Calculated properties

* quartz (SiO2) [P3_221, No. 154], C_{O}–C_{Si} pair, charge -1, spin 1/2, about C1 symmetry, nucleus: O with 2 Si at 1.58 to 1.65 Å, 2.66 Å from the atom with the most spin: PBEsol on HSE06 geometries (remark: this charge is never the stable one) isotropic ¹⁷O hyperfine coupling a -11.1 MHz, axial ¹⁷O hyperfine coupling b (A∥ = a + 2b) -3.07 MHz, quadrupole coupling eQVzz/h of ¹⁷O -5.56 MHz, net spin on the atom (in its Voronoi cell) 0.020 electrons
* monoclinic HfO2, Li_{Hf} center, charge -2, spin 1/2, about C1 symmetry, nucleus: O with 3 Hf at 2.03 to 2.16 Å, 2.8 Å from the atom with the most spin: r²SCAN on HSE06 geometries (remark: this charge is never the stable one; in a test radical the isotropic part was over 25% off the all-electron value) isotropic ¹⁷O hyperfine coupling a -9.34 MHz, axial ¹⁷O hyperfine coupling b (A∥ = a + 2b) -8.37 MHz
* alpha-Al2O3 [R-3c], F on O's site next to a vacancy of O, charge 0, spin 1/2, about C1 symmetry, nucleus: O with 4 Al at 1.85 to 1.97 Å, 3.37 Å from the atom with the most spin: DD-PBE0 on HSE06 geometries isotropic ¹⁷O hyperfine coupling a -28.3 MHz, axial ¹⁷O hyperfine coupling b (A∥ = a + 2b) -2.91 MHz, quadrupole coupling eQVzz/h of ¹⁷O 2.23 MHz, net spin on the atom (in its Voronoi cell) 0.021 electrons